DFT results

1. Ti2MoCo (space group P4/mmm, no. 123): SevenNet-l3i5 (machine-learned potential) mean atomic volume 14 Å^3/atom